DFT results

crystal & symmetry & system & theory & surface formation energy [J/m2] & lab value \\
\hline
BaSnS3 (011) & Pnma & Ba-terminated, with S beneath & r2SCAN+rVV10 & 0.61 & - \\
Ba2ZnF6 (116) & I4/mmm & F-terminated, with half a layer of F and Ba beneath & r²SCAN & 0.53 & - \\
TiMoN2 & Pmmn & (011) surface, ending in Ti over 2 N & r²SCAN & 2.51 & - \\
6H-perovskite Ba3MgSb2O9 (0001) & - & terminated by half a layer of Mg, with BaO3 beneath & r²SCAN & 1.18 & - \\
cubic yttrium sesquioxide (201) & Ia-3 & O-terminated, with Y, YO2, 2 O and O beneath & r²SCAN & 1.91 & Y2O3 (cubic, Ia-3): mean surface energy 1.66 J/m² (surface enthalpy) \\
manganese selenogallate (MnGa2Se4) & P-42m & (110) facet, terminated by half a layer of MnSe2, with Se beneath & r2SCAN+rVV10 & 0.66 & - \\
LaIn2 (001) & Imma & La-terminated, with 2 In beneath & r²SCAN & 0.83 & - \\
Zn3BeTe4 & I-42m & (102) surface, ending in Te over Zn3BeTe2 & r2SCAN+rVV10 & 0.47 & - \\
Bi3InMo2O12 & C2/c & (110) surface, ending in O over O, Mo, half a plane of O, O, O, Bi and Bi & r²SCAN & 0.48 & - \\
Sm2Cr2C3 (100) & C2/m & terminated by half a layer of C, with Sm beneath & r²SCAN & 1.91 & - \\
RbHg2 (011) & Imma & Hg-terminated, with Hg and Rb beneath & r²SCAN & 0.28 & - \\
Fe3Ga4 & C2/m & (001) surface, ending in 2 Ga over Fe & r²SCAN & 1.51 & - \\